Calculated properties

formula	symmetry	functional	result
Ag3 La1 Sb2	P4/nmm	r2SCAN+rVV10	V/N 23.3 Å^3/atom
As2Te3	R3c	G0W0@r2SCAN (with r2SCAN's spin-orbit coupling added)	theoretical smallest direct gap from G0W0 with spin-orbit coupling 1.65 eV; theoretical energy of the minimum direct gap above E_g in G₀W₀ with SO coupling 0.15 eV
B4 Mn4 Nb1 W2	I4/mmm	DFT (r2SCAN)	largest local moment 1.91 μB; J_s 0.77 T; absolute DOS spin polarization at E_F 31 %; energy of the lowest non-ferromagnetic order relative to the ferromagnetic state 8 meV per magnetic atom
Al1 H2 Mn8 Sc1 Ti6	P4/mmm	DFT (r2SCAN)	E_form -0.20 eV/atom